DFT results

Formula & Space group & Case & Theory & Remark & Result & measured \\
\hline
SrHfO3 & Pnma & Ba substituting for Sr, 1 in 8 & MACE-MPA-0 (machine-learned potential) & - & energy of substitution 0.39 eV & - \\
(10-10) Co3GeMn2 surface & P-3m1, #164 & d_slab = 10.4 Å & r2SCAN & doubtful: it includes the strain energy of another functional's geometry & E_surf 2.52 J m-2 & - \\
TlInSe & - & (100) film, about 11 Å thick (on the ordered crystal's own axes) & LDA & - & near-Fermi-level density of states (DOS, window half-width ≈ 0.2 eV) 0.148 states/eV per atom & - \\
Mg2Cd3S2Se3 & Cm & (010) surface, 8.4 Å film & PBEsol+D3(BJ) & - & ionisation energy 6.04 eV & - \\
AlGe2La & P-3m1, #164 & - & HSE06 & - & formation energy per atom -0.62 eV atom⁻¹ & - \\
Nb3Fe7CoAl & P3m1 & neutral Co-on-Fe antisite (next to 6 Fe), 36-atom cell, from the pure elements & PBEsol & not the ground state & defect formation enthalpy ΔHf -0.03 eV & - \\
NbNi2 & - & (001)-oriented film, slab thickness of about 11 Å, indexed in the ordered cell, Nb atoms nearest the surface replaced with W & EV93 & - & work function 4.37 eV & - \\
(101) NbSbSi surface & P4/nmm, #129 & d_slab = 13.3 Å & HISS & doubtful: it includes the strain energy of another functional's geometry & E_surf 1.91 J m-2 & - \\
ramsdellite-type O2Ti & - & As_O (site 1 of 2), 1 out of 16 & r2SCAN & - & calculated largest energy gap near the Fermi level 0.613 eV; calculated E_gap (HOMO-LUMO) 0.000 eV & undoped O2Ti (phase not stated): band gap 3.2 eV (bulk) \\
HfN2W & P-6, #174 & Mo_W (3-fold site), x_Mo = 11.1% & r2SCAN & - & near-Fermi-level density of states (DOS, window half-width ≈ 0.4 eV) 0.146 states/eV per atom & - \\
O6Ta2V & C2/m, #12 & - & PBEsol & - & formation energy per atom -2.56 eV atom⁻¹ & - \\
Ge7Si4Sn3 & R3, #146 & - & HSEsol & - & calculated largest energy gap near the Fermi level 1.008 eV; calculated E_gap (HOMO-LUMO) 1.008 eV & - \\
BiSbS3 & C2/m & sheet, 2 layers & HSE06+D3 & - & calculated lowest direct band-gap energy E_dir 1.817 eV & - \\
Ga7Te10 & R32, #155 & Ni_Ga (site 1 of 3), 1 out of 14 & HSE06 & - & energy of substitution 2.05 eV & - \\
SrB4O7 & Pmn21 & F substituting for O (site 3 of 4), 1 in 28 & HSE06 & - & energy of substitution 3.94 eV & - \\
Al2PtRu & P4/mmm, #123 & Ni_Pt, 1 out of 8 & MACE-MPA-0 (machine-learned potential) & - & energy of substitution 0.81 eV & - \\